First-principles data

Within r2SCAN, an H-containing As vacancy near the interface of Al2O3 on an As-terminated In0.5Ga0.5As(001) surface (1.1 Å deep in In0.5Ga0.5As, interface 1, top As-terminated In0.5Ga0.5As(001)/Al2O3 interface) (remark: one site in one model; one charge is only metastable; its depth differs with its charge; the same calculation in HSE06 missed its lab check) is found to have a transition level above valence band of In0.5Ga0.5As (+2/0) of 0.52 eV and a transition level above valence band of In0.5Ga0.5As (+1/0) of 0.55 eV.

Within HISS, an As vacancy near the interface of pseudomorphic In0.5Al0.5As on In0.5Ga0.5As(001) (d_int = 5.1 Å in In0.5Al0.5As (interface #1), 1NN shell: 2 Al, 2 In) (remark: one site in one model; one charge is only metastable; the same calculation in HSE06 missed its lab check) is found to have a transition level above valence band of In0.5Ga0.5As (+1/0) of 1.08 eV, a transition level above valence band of In0.5Ga0.5As (+1/-1) of 1.04 eV and a transition level above valence band of In0.5Ga0.5As (0/-1) of 0.99 eV.

Within HISS, P_In near the interface of pseudomorphic In0.5Ga0.5As on InP(001) (6.8 Å inside the InP layer from interface no. 1, 4-fold P coordination) (remark: one site in one model; one charge is only metastable; the same calculation in HSE06 missed its lab check) is found to have a transition level above valence band of In0.5Ga0.5As (0/-1) of 1.47 eV.